| formula | symmetry | case | method | remark | result |
|---|---|---|---|---|---|
| Ta (tantalum) | Im-3m, cubic | randomly distributed substitutional Nb on Ta sites, c = 25.0/100 per lattice site | DFT-PBEsol | - | typical distance from Nb to the nearest Nb 2.83 Å; typical distance from Nb to the nearest Ta 2.82 Å; typical distance from Ta to the nearest Ta 2.82 Å |
| α-In2Se3-type single layer of AlInSSe2 whose five atomic planes run Se, Al, S, In, Se from the bottom up | - | coherent polarization reversal at fixed lattice, polar form having its fourfold metal below | DFT-PBEsol | not checked against measurements | switching barrier (from the polar form) 247.23 meV per 5-atom cell; switching barrier (back from the reversed form) 78.67 meV per 5-atom cell |
| Ag(111)-supported Pd6 cluster | - | adsorbed without reacting with the surface | r2SCAN+rVV10 | this method missed its lab check; rests on an intact structure that is metastable against reacting with the surface | energy of the heaped or upright form less the flat-lying form 0.72 eV |
| substitutional Mg_Al in the a-Al2O3-based stack between Mo(110) electrodes, O excess 6.2 nm⁻² | - | 9.4 angstrom from the electrode's outer atomic plane at interface no. 2, inside non-crystalline Al2O3, bonding partners 4 O, 8.9×10¹³ per square centimetre | DFT-HSE06 | one site in one model | charge state at the electrode's Fermi level -1 e; number of Bader electrons that the electrode gains from the defect -0.45; length of the Mg atom's shortest bond, to O 1.850 Å; Bader charge of the Mg atom 1.74 e |